Relaxed structures from a DFT study of the ligand transfer O* + CF4 → O-CF3* + F*, which hands F to a top Y atom (originally bonded to 5 O) on bare bixbyite Y2O3(111)

They can include metastable forms and reference structures, such as a clean host or a free molecule. Learned potentials proposed many of the starting structures, and made any amorphous part.

A slab (CF4O72Y48), relaxed in r2SCAN+rVV10 with the first 40 atoms held:
125
Lattice="14.9658 0 0 -7.4829 12.9608 0 0 0 25" pbc="T T F"
O -0.028 6.558 6
O -1.793 9.699 6
O 1.81 9.658 6.001
O 3.585 6.307 6.317
O -3.818 6.697 6.316
O 0.222 12.912 6.317
O 9.199 3.11 6.449
O 7.665 6.412 6.45
O 10.955 0.029 6.457
O 5.573 3.434 6.451
O 2.027 3.454 6.459
O 9.457 9.473 6.458
Y -0.003 8.639 6.75
Y 7.278 2.026 6.811
Y 9.565 5.29 6.811
Y 5.596 5.64 6.811
Y -1.866 5.791 6.893
Y 3.394 8.45 6.894
Y -1.538 11.675 6.894
Y 11.103 2.109 7.04
Y 3.754 2.286 7.041
Y 1.62 5.534 7.039
Y 7.582 8.562 7.041
Y -3.504 8.785 7.039
Y 1.873 11.597 7.039
Y 0.318 2.337 7.259
Y -5.621 11.512 7.259
Y 5.294 12.068 7.259
O 1.976 0.774 7.368
O 13.301 1.325 7.368
O 7.161 10.857 7.368
O 5.379 0.816 7.641
O 11.563 4.25 7.64
O 5.496 7.889 7.642
O -0.355 4.382 7.806
O 3.86 10.463 7.806
O -3.515 11.071 7.805
O -1.696 7.598 8.076
O 1.743 7.694 8.076
O -0.058 10.624 8.076
O 7.55 2.285 8.976
O 5.678 5.274 8.978
O 9.207 5.404 8.977
O 10.997 1.899 9.212
O 3.625 2.483 9.214
O 7.818 8.575 9.214
O 0.289 2.111 9.44
O 2.006 5.127 9.358
O -4.048 8.655 9.359
O -5.803 11.649 9.439
O 2.034 12.134 9.356
O 5.503 12.157 9.439
Y 2.135 0.875 9.836
Y 5.578 1.337 9.81
Y 13.133 1.412 9.836
Y 11.012 4.162 9.808
Y 5.85 7.457 9.81
Y 7.169 10.67 9.834
Y -0.004 4.318 10.018
Y 7.479 4.32 10.015
Y -3.744 10.8 10.018
Y 3.736 10.798 10.019
Y 9.108 1.183 10.217
Y 3.948 4.475 10.224
Y 1.826 7.226 10.201
Y 9.382 7.3 10.225
Y -2.141 7.763 10.201
Y 0.308 10.928 10.203
O -0.296 6.527 10.598
O 1.973 9.44 10.596
O -1.687 9.949 10.596
O -2.013 3.509 10.679
O 5.444 9.464 10.677
O -3.441 12.944 10.679
O 7.143 0.062 10.82
O 11.335 6.154 10.821
O 3.964 6.737 10.82
O 5.754 3.235 11.056
O 9.28 3.37 11.051
O 7.405 6.357 11.056
O 13.214 0.943 11.964
O 1.688 1.036 11.962
O 7.531 10.977 11.962
O 0.347 4.254 12.232
O -3.973 10.529 12.232
O 3.616 11.133 12.233
O 9.468 0.761 12.372
O 3.397 4.382 12.392
O 9.581 7.823 12.393
O 1.66 7.308 12.674
O -1.981 7.865 12.671
O 0.315 10.737 12.668
Y -0.324 6.3 12.777
Y 2.187 9.525 12.782
Y -1.865 10.088 12.775
Y 7.393 0.073 12.996
Y -1.628 3.102 12.998
Y 11.205 6.353 12.994
Y 3.859 6.523 12.992
Y 5.603 10.002 12.995
Y -3.983 12.813 12.997
Y 11.556 0.188 13.139
Y 1.859 2.844 13.141
Y 9.014 9.924 13.139
Y 9.364 3 13.216
Y 5.397 3.343 13.223
Y 7.682 6.612 13.223
Y 7.475 12.959 13.29
O 7.298 2.222 13.591
O -2.034 5.184 13.58
O 9.386 5.207 13.585
O 5.762 5.521 13.588
O 4.015 8.6 13.57
O -1.974 12.129 13.579
O 3.81 1.939 13.722
O 11.372 2.331 13.722
O 7.256 8.688 13.721
O 0.021 2.079 14.038
O -5.697 11.898 14.037
O 5.655 11.94 14.045
F 1.718 12.396 15.152
F 2.101 10.277 15.427
C 1.546 11.355 15.99
F 0.261 11.152 16.159
F 2.138 11.61 17.125

A slab (CF4O72Y48), relaxed in r2SCAN+rVV10 with the first 40 atoms held:
125
Lattice="14.9658 0 0 -7.4829 12.9608 0 0 0 25" pbc="T T F"
O -0.028 6.558 6
O -1.793 9.699 6
O 1.81 9.658 6.001
O 3.585 6.307 6.317
O -3.818 6.697 6.316
O 0.222 12.912 6.317
O 9.199 3.11 6.449
O 7.665 6.412 6.45
O 10.955 0.029 6.457
O 5.573 3.434 6.451
O 2.027 3.454 6.459
O 9.457 9.473 6.458
Y -0.003 8.639 6.75
Y 7.278 2.026 6.811
Y 9.565 5.29 6.811
Y 5.596 5.64 6.811
Y -1.866 5.791 6.893
Y 3.394 8.45 6.894
Y -1.538 11.675 6.894
Y 11.103 2.109 7.04
Y 3.754 2.286 7.041
Y 1.62 5.534 7.039
Y 7.582 8.562 7.041
Y -3.504 8.785 7.039
Y 1.873 11.597 7.039
Y 0.318 2.337 7.259
Y -5.621 11.512 7.259
Y 5.294 12.068 7.259
O 1.976 0.774 7.368
O 13.301 1.325 7.368
O 7.161 10.857 7.368
O 5.379 0.816 7.641
O 11.563 4.25 7.64
O 5.496 7.889 7.642
O -0.355 4.382 7.806
O 3.86 10.463 7.806
O -3.515 11.071 7.805
O -1.696 7.598 8.076
O 1.743 7.694 8.076
O -0.058 10.624 8.076
O 7.554 2.282 8.979
O 5.678 5.274 8.979
O 9.207 5.401 8.978
O 10.994 1.898 9.214
O 3.626 2.485 9.214
O 7.818 8.573 9.214
O 0.29 2.111 9.439
O 2.006 5.129 9.358
O -4.049 8.653 9.358
O -5.803 11.649 9.438
O 2.033 12.135 9.359
O 5.504 12.156 9.439
Y 2.136 0.876 9.834
Y 5.578 1.337 9.81
Y 13.134 1.412 9.836
Y 11.011 4.16 9.809
Y 5.851 7.456 9.81
Y 7.17 10.669 9.834
Y -0.003 4.319 10.017
Y 7.479 4.318 10.016
Y -3.745 10.799 10.017
Y 3.738 10.799 10.017
Y 9.107 1.179 10.229
Y 3.947 4.477 10.225
Y 1.825 7.226 10.201
Y 9.382 7.298 10.226
Y -2.142 7.761 10.2
Y 0.305 10.931 10.202
O -0.296 6.527 10.597
O 1.973 9.442 10.598
O -1.688 9.948 10.595
O -2.013 3.511 10.677
O 5.444 9.463 10.677
O -3.441 12.943 10.677
O 7.142 0.063 10.82
O 11.334 6.152 10.821
O 3.964 6.741 10.822
O 5.752 3.237 11.056
O 9.28 3.365 11.058
O 7.406 6.355 11.057
O 13.221 0.946 11.96
O 1.69 1.039 11.959
O 7.536 10.973 11.958
O 0.349 4.256 12.23
O -3.976 10.526 12.229
O 3.618 11.135 12.229
O 9.461 0.75 12.4
O 3.395 4.389 12.395
O 9.58 7.82 12.395
O 1.657 7.314 12.669
O -1.984 7.862 12.669
O 0.311 10.737 12.664
Y -0.324 6.3 12.776
Y 2.18 9.533 12.776
Y -1.869 10.085 12.775
Y 7.376 0.075 13.003
Y -1.627 3.101 12.995
Y 11.206 6.35 12.994
Y 3.856 6.531 12.994
Y 5.603 10 12.995
Y -3.986 12.813 12.995
Y 11.563 0.185 13.141
Y 1.86 2.846 13.14
Y 9.014 9.922 13.14
Y 9.363 2.998 13.223
Y 5.394 3.349 13.222
Y 7.682 6.61 13.224
Y 7.48 12.96 13.282
O 7.291 2.229 13.586
O -2.033 5.183 13.58
O 9.386 5.204 13.592
O 5.759 5.528 13.589
O 4.002 8.611 13.582
O -1.984 12.122 13.581
O 3.811 1.94 13.72
O 11.376 2.332 13.718
O 7.254 8.684 13.72
O 0.023 2.079 14.038
O -5.696 11.897 14.036
O 5.67 11.938 14.033
F 0.745 12.624 15.547
F 2.909 12.562 15.562
C 9.323 0.102 16.19
F 9.357 1.412 16.155
F 1.815 12.627 17.423

A slab (CF4O72Y48), relaxed in r2SCAN+rVV10 with the first 40 atoms held:
125
Lattice="14.9658 0 0 -7.4829 12.9608 0 0 0 25" pbc="T T F"
O -0.028 6.558 6
O -1.793 9.699 6
O 1.81 9.658 6.001
O 3.585 6.307 6.317
O -3.818 6.697 6.316
O 0.222 12.912 6.317
O 9.199 3.11 6.449
O 7.665 6.412 6.45
O 10.955 0.029 6.457
O 5.573 3.434 6.451
O 2.027 3.454 6.459
O 9.457 9.473 6.458
Y -0.003 8.639 6.75
Y 7.278 2.026 6.811
Y 9.565 5.29 6.811
Y 5.596 5.64 6.811
Y -1.866 5.791 6.893
Y 3.394 8.45 6.894
Y -1.538 11.675 6.894
Y 11.103 2.109 7.04
Y 3.754 2.286 7.041
Y 1.62 5.534 7.039
Y 7.582 8.562 7.041
Y -3.504 8.785 7.039
Y 1.873 11.597 7.039
Y 0.318 2.337 7.259
Y -5.621 11.512 7.259
Y 5.294 12.068 7.259
O 1.976 0.774 7.368
O 13.301 1.325 7.368
O 7.161 10.857 7.368
O 5.379 0.816 7.641
O 11.563 4.25 7.64
O 5.496 7.889 7.642
O -0.355 4.382 7.806
O 3.86 10.463 7.806
O -3.515 11.071 7.805
O -1.696 7.598 8.076
O 1.743 7.694 8.076
O -0.058 10.624 8.076
O 7.551 2.283 8.978
O 5.678 5.274 8.979
O 9.207 5.402 8.978
O 10.995 1.898 9.213
O 3.625 2.484 9.214
O 7.818 8.574 9.214
O 0.29 2.111 9.439
O 2.006 5.128 9.358
O -4.049 8.654 9.359
O -5.803 11.649 9.439
O 2.033 12.134 9.357
O 5.503 12.156 9.439
Y 2.135 0.875 9.834
Y 5.577 1.338 9.81
Y 13.134 1.411 9.836
Y 11.011 4.161 9.809
Y 5.851 7.456 9.81
Y 7.17 10.669 9.834
Y -0.003 4.319 10.017
Y 7.479 4.319 10.017
Y -3.744 10.799 10.018
Y 3.738 10.798 10.017
Y 9.108 1.182 10.222
Y 3.948 4.476 10.226
Y 1.826 7.225 10.201
Y 9.383 7.298 10.226
Y -2.142 7.761 10.201
Y 0.307 10.929 10.201
O -0.296 6.527 10.597
O 1.973 9.441 10.598
O -1.686 9.948 10.597
O -2.012 3.51 10.676
O 5.444 9.463 10.678
O -3.441 12.944 10.677
O 7.141 0.062 10.82
O 11.334 6.152 10.822
O 3.964 6.74 10.822
O 5.752 3.237 11.056
O 9.279 3.367 11.056
O 7.406 6.356 11.058
O 13.219 0.943 11.96
O 1.689 1.038 11.96
O 7.534 10.973 11.96
O 0.349 4.255 12.23
O -3.975 10.526 12.23
O 3.617 11.133 12.23
O 9.464 0.754 12.383
O 3.396 4.387 12.395
O 9.581 7.819 12.396
O 1.659 7.312 12.67
O -1.983 7.862 12.67
O 0.316 10.739 12.668
Y -0.323 6.3 12.777
Y 2.183 9.529 12.778
Y -1.867 10.086 12.776
Y 7.384 0.074 12.994
Y -1.626 3.101 12.991
Y 11.206 6.349 12.994
Y 3.857 6.528 12.995
Y 5.603 10.001 12.996
Y -3.985 12.813 12.996
Y 11.557 0.183 13.139
Y 1.859 2.845 13.142
Y 9.015 9.922 13.14
Y 9.362 2.996 13.224
Y 5.394 3.346 13.223
Y 7.683 6.609 13.225
Y 7.477 12.959 13.284
O 7.291 2.222 13.582
O -2.032 5.182 13.58
O 9.386 5.202 13.592
O 5.761 5.525 13.588
O 4.005 8.608 13.58
O -1.978 12.125 13.576
O 3.81 1.94 13.721
O 11.378 2.334 13.712
O 7.255 8.685 13.72
O 0.021 2.079 14.039
O -5.697 11.897 14.035
O 5.665 11.94 14.036
F 10.175 0.099 15.502
F 9.492 2.073 16.097
C 10.239 1.044 16.473
F 11.478 1.403 16.651
F 9.739 0.523 17.576

A slab (CF4O72Y48), relaxed in r2SCAN+rVV10 with the first 40 atoms held:
125
Lattice="14.9658 0 0 -7.4829 12.9608 0 0 0 25" pbc="T T F"
O -0.028 6.558 6
O -1.793 9.699 6
O 1.81 9.658 6.001
O 3.585 6.307 6.317
O -3.818 6.697 6.316
O 0.222 12.912 6.317
O 9.199 3.11 6.449
O 7.665 6.412 6.45
O 10.955 0.029 6.457
O 5.573 3.434 6.451
O 2.027 3.454 6.459
O 9.457 9.473 6.458
Y -0.003 8.639 6.75
Y 7.278 2.026 6.811
Y 9.565 5.29 6.811
Y 5.596 5.64 6.811
Y -1.866 5.791 6.893
Y 3.394 8.45 6.894
Y -1.538 11.675 6.894
Y 11.103 2.109 7.04
Y 3.754 2.286 7.041
Y 1.62 5.534 7.039
Y 7.582 8.562 7.041
Y -3.504 8.785 7.039
Y 1.873 11.597 7.039
Y 0.318 2.337 7.259
Y -5.621 11.512 7.259
Y 5.294 12.068 7.259
O 1.976 0.774 7.368
O 13.301 1.325 7.368
O 7.161 10.857 7.368
O 5.379 0.816 7.641
O 11.563 4.25 7.64
O 5.496 7.889 7.642
O -0.355 4.382 7.806
O 3.86 10.463 7.806
O -3.515 11.071 7.805
O -1.696 7.598 8.076
O 1.743 7.694 8.076
O -0.058 10.624 8.076
O 7.558 2.273 8.98
O 5.662 5.274 8.972
O 9.205 5.403 8.968
O 11.002 1.915 9.217
O 3.632 2.478 9.219
O 7.82 8.567 9.207
O -4.06 8.647 9.349
O 1.997 5.138 9.366
O -5.805 11.654 9.433
O 2.044 12.136 9.365
O 5.515 12.156 9.446
O 0.268 2.103 9.457
Y 2.138 0.878 9.833
Y 5.608 1.314 9.842
Y 11.006 4.171 9.798
Y 5.845 7.45 9.805
Y 7.175 10.663 9.82
Y 13.099 1.388 9.899
Y 0.002 4.327 10.002
Y 7.464 4.321 9.986
Y -3.754 10.794 10.01
Y 3.736 10.775 10.002
Y 9.124 1.185 10.238
Y 3.937 4.475 10.222
Y 1.826 7.265 10.225
Y 9.375 7.296 10.219
Y -2.149 7.761 10.191
Y 0.3 10.921 10.212
O -0.293 6.531 10.613
O 1.996 9.458 10.642
O -1.722 9.935 10.561
O -2.012 3.514 10.69
O 5.465 9.448 10.657
O -3.437 12.939 10.681
O 11.328 6.15 10.816
O 3.954 6.739 10.827
O 7.216 0.067 10.896
O 5.75 3.24 11.047
O 7.401 6.351 11.048
O 9.253 3.415 11.052
O 7.546 10.977 11.947
O 1.679 1.035 11.959
O 13.025 0.995 12.086
O 0.331 4.241 12.242
O -3.984 10.54 12.229
O 3.702 11.115 12.178
O 9.59 0.943 12.396
O 3.379 4.375 12.391
O 9.581 7.823 12.385
O 0.23 10.648 12.515
O 1.636 7.346 12.714
O -2.001 7.846 12.676
Y -0.331 6.323 12.785
Y -1.88 10.079 12.753
Y -1.521 3.119 12.938
Y 2.185 9.649 12.885
Y 11.195 6.359 12.983
Y 3.824 6.541 12.999
Y 5.636 9.951 12.961
Y -3.95 12.807 13
Y 1.878 2.828 13.149
Y 9.024 9.931 13.142
Y 0.089 12.883 13.124
Y 9.187 3.034 13.195
Y 5.375 3.333 13.209
Y 7.667 6.61 13.215
Y 3.943 12.9 13.326
Y 7.457 12.94 13.284
O 7.268 2.189 13.55
O -2.063 5.139 13.555
O 9.371 5.204 13.586
O 5.75 5.515 13.568
O 4.013 8.611 13.559
O -1.916 12.128 13.562
O 3.803 1.932 13.732
O 7.276 8.675 13.717
O 0.022 2.071 14.035
O -5.699 11.914 14.025
O 5.699 11.856 14.043
O 11.397 2.407 14.145
F 1.987 11.818 14.216
C 11.167 2.274 15.404
F 9.855 2.635 15.714
F 11.244 0.944 15.795
F 11.95 2.959 16.232

A slab (CF4O72Y48), relaxed in r2SCAN+rVV10 with the first 40 atoms held:
125
Lattice="14.9658 0 0 -7.4829 12.9608 0 0 0 25" pbc="T T F"
O -0.028 6.558 6
O -1.793 9.699 6
O 1.81 9.658 6.001
O 3.585 6.307 6.317
O -3.818 6.697 6.316
O 0.222 12.912 6.317
O 9.199 3.11 6.449
O 7.665 6.412 6.45
O 10.955 0.029 6.457
O 5.573 3.434 6.451
O 2.027 3.454 6.459
O 9.457 9.473 6.458
Y -0.003 8.639 6.75
Y 7.278 2.026 6.811
Y 9.565 5.29 6.811
Y 5.596 5.64 6.811
Y -1.866 5.791 6.893
Y 3.394 8.45 6.894
Y -1.538 11.675 6.894
Y 11.103 2.109 7.04
Y 3.754 2.286 7.041
Y 1.62 5.534 7.039
Y 7.582 8.562 7.041
Y -3.504 8.785 7.039
Y 1.873 11.597 7.039
Y 0.318 2.337 7.259
Y -5.621 11.512 7.259
Y 5.294 12.068 7.259
O 1.976 0.774 7.368
O 13.301 1.325 7.368
O 7.161 10.857 7.368
O 5.379 0.816 7.641
O 11.563 4.25 7.64
O 5.496 7.889 7.642
O -0.355 4.382 7.806
O 3.86 10.463 7.806
O -3.515 11.071 7.805
O -1.696 7.598 8.076
O 1.743 7.694 8.076
O -0.058 10.624 8.076
O 7.553 2.282 8.978
O 5.678 5.274 8.979
O 9.207 5.401 8.978
O 10.995 1.898 9.214
O 3.625 2.485 9.214
O 7.818 8.574 9.214
O 0.291 2.112 9.439
O 2.007 5.129 9.359
O -4.05 8.653 9.358
O -5.804 11.65 9.438
O 2.033 12.135 9.359
O 5.504 12.157 9.439
Y 2.136 0.876 9.834
Y 5.578 1.338 9.81
Y 13.135 1.413 9.834
Y 11.011 4.16 9.809
Y 5.85 7.457 9.81
Y 7.169 10.669 9.833
Y -0.002 4.32 10.017
Y 7.479 4.318 10.016
Y -3.745 10.799 10.016
Y 3.737 10.798 10.018
Y 9.107 1.179 10.226
Y 3.947 4.477 10.226
Y 1.826 7.229 10.202
Y 9.382 7.298 10.226
Y -2.142 7.761 10.2
Y 0.306 10.929 10.204
O -0.295 6.528 10.598
O 1.975 9.442 10.599
O -1.689 9.947 10.592
O -2.012 3.511 10.676
O 5.444 9.464 10.677
O -3.441 12.944 10.677
O 7.141 0.064 10.82
O 11.334 6.152 10.821
O 3.964 6.74 10.822
O 5.753 3.236 11.057
O 9.279 3.364 11.056
O 7.406 6.355 11.057
O 13.224 0.947 11.959
O 1.69 1.038 11.96
O 7.535 10.974 11.959
O 0.349 4.256 12.23
O -3.976 10.527 12.228
O 3.618 11.137 12.231
O 9.462 0.747 12.395
O 3.397 4.387 12.395
O 9.581 7.82 12.395
O 1.658 7.315 12.674
O -1.983 7.863 12.669
O 0.309 10.738 12.654
Y -0.323 6.302 12.776
Y 2.182 9.535 12.784
Y -1.868 10.086 12.772
Y 7.376 0.074 13
Y -1.624 3.104 12.994
Y 11.206 6.35 12.994
Y 3.857 6.53 12.994
Y 5.604 10.001 12.993
Y -3.985 12.812 12.996
Y 11.565 0.19 13.136
Y 1.861 2.846 13.14
Y 9.015 9.923 13.14
Y 9.363 2.997 13.222
Y 5.395 3.348 13.224
Y 7.682 6.611 13.224
Y 14.963 -0.001 13.284
O 7.294 2.225 13.592
O -2.031 5.185 13.58
O 9.386 5.204 13.589
O 5.76 5.527 13.589
O 4.008 8.609 13.578
O -1.982 12.122 13.583
O 3.812 1.94 13.72
O 11.376 2.335 13.714
O 7.255 8.686 13.72
O 0.023 2.08 14.038
O -5.696 11.897 14.037
O 5.667 11.939 14.036
F 2.238 10.665 15.403
F 0.762 12.251 15.528
F 2.871 12.729 15.592
C 1.956 11.841 15.962
F 1.939 11.725 17.261

A slab (CF4O72Y48), relaxed in r2SCAN+rVV10 with the first 40 atoms held:
125
Lattice="14.9658 0 0 -7.4829 12.9608 0 0 0 25" pbc="T T F"
O -0.028 6.558 6
O -1.793 9.699 6
O 1.81 9.658 6.001
O 3.585 6.307 6.317
O -3.818 6.697 6.316
O 0.222 12.912 6.317
O 9.199 3.11 6.449
O 7.665 6.412 6.45
O 10.955 0.029 6.457
O 5.573 3.434 6.451
O 2.027 3.454 6.459
O 9.457 9.473 6.458
Y -0.003 8.639 6.75
Y 7.278 2.026 6.811
Y 9.565 5.29 6.811
Y 5.596 5.64 6.811
Y -1.866 5.791 6.893
Y 3.394 8.45 6.894
Y -1.538 11.675 6.894
Y 11.103 2.109 7.04
Y 3.754 2.286 7.041
Y 1.62 5.534 7.039
Y 7.582 8.562 7.041
Y -3.504 8.785 7.039
Y 1.873 11.597 7.039
Y 0.318 2.337 7.259
Y -5.621 11.512 7.259
Y 5.294 12.068 7.259
O 1.976 0.774 7.368
O 13.301 1.325 7.368
O 7.161 10.857 7.368
O 5.379 0.816 7.641
O 11.563 4.25 7.64
O 5.496 7.889 7.642
O -0.355 4.382 7.806
O 3.86 10.463 7.806
O -3.515 11.071 7.805
O -1.696 7.598 8.076
O 1.743 7.694 8.076
O -0.058 10.624 8.076
O 7.554 2.282 8.979
O 5.678 5.274 8.979
O 9.207 5.401 8.978
O 10.994 1.898 9.214
O 3.625 2.485 9.214
O 7.818 8.573 9.214
O 0.29 2.111 9.439
O 2.006 5.129 9.358
O -4.05 8.653 9.358
O -5.803 11.649 9.438
O 2.034 12.135 9.359
O 5.504 12.157 9.439
Y 2.136 0.876 9.834
Y 5.578 1.337 9.81
Y 13.134 1.412 9.835
Y 11.011 4.16 9.809
Y 5.85 7.456 9.81
Y 7.17 10.669 9.833
Y -0.003 4.319 10.017
Y 7.479 4.318 10.016
Y -3.745 10.799 10.017
Y 3.738 10.799 10.017
Y 9.107 1.179 10.229
Y 3.947 4.477 10.225
Y 1.825 7.226 10.201
Y 9.382 7.298 10.226
Y -2.143 7.761 10.2
Y 0.305 10.931 10.202
O -0.296 6.527 10.597
O 1.974 9.441 10.597
O -1.688 9.947 10.595
O -2.013 3.511 10.676
O 5.444 9.463 10.677
O -3.441 12.943 10.677
O 7.142 0.063 10.82
O 11.334 6.152 10.822
O 3.964 6.741 10.822
O 5.751 3.237 11.055
O 9.28 3.365 11.057
O 7.406 6.355 11.057
O 13.221 0.946 11.96
O 1.69 1.039 11.959
O 7.535 10.973 11.958
O 0.349 4.256 12.23
O -3.976 10.526 12.229
O 3.618 11.135 12.23
O 9.461 0.75 12.401
O 3.396 4.388 12.395
O 9.58 7.82 12.395
O 1.658 7.314 12.671
O -1.984 7.862 12.67
O 0.311 10.736 12.662
Y -0.324 6.3 12.776
Y 2.181 9.533 12.776
Y -1.869 10.085 12.774
Y 7.376 0.075 13.003
Y -1.627 3.102 12.994
Y 11.206 6.35 12.994
Y 3.856 6.531 12.994
Y 5.603 10.001 12.995
Y -3.986 12.812 12.996
Y 11.563 0.186 13.141
Y 1.86 2.846 13.14
Y 9.014 9.922 13.14
Y 9.363 2.999 13.223
Y 5.393 3.349 13.222
Y 7.682 6.61 13.224
Y 14.963 -0.001 13.282
O 7.29 2.228 13.585
O -2.032 5.184 13.58
O 9.386 5.204 13.593
O 5.759 5.528 13.589
O 4.003 8.611 13.582
O -1.983 12.122 13.582
O 3.811 1.94 13.72
O 11.375 2.334 13.715
O 7.254 8.685 13.72
O 0.023 2.079 14.037
O -5.696 11.897 14.036
O 5.67 11.938 14.033
F 0.803 12.616 15.521
F 2.966 12.672 15.611
F 9.298 1.481 16.109
C 9.334 0.172 16.185
F 1.804 12.737 17.431

A slab (CF4O72Y48), relaxed in r2SCAN+rVV10 with the first 40 atoms held:
125
Lattice="14.9658 0 0 -7.4829 12.9608 0 0 0 25" pbc="T T F"
O -0.028 6.558 6
O -1.793 9.699 6
O 1.81 9.658 6.001
O 3.585 6.307 6.317
O -3.818 6.697 6.316
O 0.222 12.912 6.317
O 9.199 3.11 6.449
O 7.665 6.412 6.45
O 10.955 0.029 6.457
O 5.573 3.434 6.451
O 2.027 3.454 6.459
O 9.457 9.473 6.458
Y -0.003 8.639 6.75
Y 7.278 2.026 6.811
Y 9.565 5.29 6.811
Y 5.596 5.64 6.811
Y -1.866 5.791 6.893
Y 3.394 8.45 6.894
Y -1.538 11.675 6.894
Y 11.103 2.109 7.04
Y 3.754 2.286 7.041
Y 1.62 5.534 7.039
Y 7.582 8.562 7.041
Y -3.504 8.785 7.039
Y 1.873 11.597 7.039
Y 0.318 2.337 7.259
Y -5.621 11.512 7.259
Y 5.294 12.068 7.259
O 1.976 0.774 7.368
O 13.301 1.325 7.368
O 7.161 10.857 7.368
O 5.379 0.816 7.641
O 11.563 4.25 7.64
O 5.496 7.889 7.642
O -0.355 4.382 7.806
O 3.86 10.463 7.806
O -3.515 11.071 7.805
O -1.696 7.598 8.076
O 1.743 7.694 8.076
O -0.058 10.624 8.076
O 7.551 2.283 8.977
O 5.678 5.274 8.979
O 9.207 5.403 8.978
O 10.995 1.899 9.213
O 3.625 2.484 9.214
O 7.819 8.574 9.214
O 0.29 2.111 9.439
O 2.006 5.128 9.358
O -4.048 8.654 9.359
O -5.803 11.649 9.439
O 2.033 12.134 9.357
O 5.503 12.156 9.439
Y 2.135 0.875 9.835
Y 5.577 1.339 9.81
Y 13.134 1.411 9.836
Y 11.011 4.161 9.809
Y 5.85 7.456 9.81
Y 7.17 10.669 9.834
Y -0.003 4.318 10.017
Y 7.479 4.319 10.017
Y -3.744 10.799 10.018
Y 3.738 10.798 10.017
Y 9.108 1.183 10.221
Y 3.948 4.476 10.225
Y 1.826 7.225 10.201
Y 9.383 7.298 10.226
Y -2.142 7.762 10.201
Y 0.307 10.929 10.201
O -0.296 6.527 10.598
O 1.973 9.44 10.598
O -1.686 9.948 10.597
O -2.013 3.51 10.676
O 5.444 9.463 10.678
O -3.441 12.944 10.678
O 7.14 0.062 10.82
O 11.334 6.153 10.822
O 3.964 6.739 10.822
O 5.752 3.237 11.055
O 9.279 3.368 11.055
O 7.406 6.356 11.057
O 13.219 0.944 11.96
O 1.69 1.038 11.961
O 7.534 10.973 11.96
O 0.349 4.255 12.23
O -3.974 10.527 12.231
O 3.617 11.132 12.23
O 9.464 0.754 12.381
O 3.396 4.386 12.394
O 9.581 7.82 12.395
O 1.659 7.311 12.671
O -1.983 7.863 12.67
O 0.316 10.739 12.667
Y -0.324 6.299 12.777
Y 2.183 9.529 12.778
Y -1.866 10.086 12.777
Y 7.384 0.074 12.994
Y -1.627 3.101 12.992
Y 11.206 6.35 12.995
Y 3.857 6.527 12.994
Y 5.603 10.001 12.996
Y -3.984 12.813 12.997
Y 11.556 0.183 13.14
Y 1.859 2.845 13.142
Y 9.015 9.923 13.14
Y 9.362 2.997 13.223
Y 5.394 3.346 13.222
Y 7.682 6.61 13.224
Y 14.96 -0.001 13.284
O 7.291 2.223 13.582
O -2.032 5.182 13.58
O 9.386 5.203 13.592
O 5.761 5.525 13.588
O 4.006 8.607 13.579
O -1.976 12.126 13.58
O 3.81 1.94 13.721
O 11.377 2.334 13.713
O 7.255 8.685 13.72
O 0.021 2.079 14.039
O -5.696 11.897 14.035
O 5.665 11.94 14.037
F 10.159 0.079 15.486
F 9.492 2.051 16.104
C 10.235 1.014 16.465
F 11.477 1.365 16.638
F 9.742 0.485 17.566
